## IrYCa<sub>2</sub>O<sub>6</sub> (space group P2<sub>1</sub>/c)
r2SCAN results
magnitude of the spin contribution to the iridium magnetic moment in the presence of SOC: 0.74 μ_B
total spin magnetic moment with spin-orbit coupling: 1.73 μB per formula unit